Computed values

When the (010) surface of CoPdAu2Sn4 (C2/m) (6.2 Å film) is calculated with hybrid DFT (HSE06) (remark: doubtful: it includes the strain energy of another functional's geometry), the E_surf is 0.95 J/m^2. When a (001) film of Pd3AuSn (about 9 Å thick (on the ordered crystal's own axes)) is calculated with hybrid DFT (HSE06), the mean density of states in a window of roughly ±0.2 eV centred on EF is 0.356 states/eV per atom. We ran DFT (r2SCAN) on Mn_Cr^{0} in a sheet of MnCrSe4 (supercell size: 36 atoms) and found that its thickness between the outermost atoms is 2.973 Å, its mean radial displacement of the defect's first coordination shell (positive outward) is -0.032 Å and its maximum host-atom displacement Δr_max is 0.034 Å. When Va_Sc^{0} (4-fold site) in tetragonal ZnSc2Y (P4mm) (pure-element reservoirs, 32-atom supercell) is calculated with hybrid DFT (HSE06) (remark: doubtful: it includes the strain energy of another functional's geometry), the ΔEf is 1.80 eV.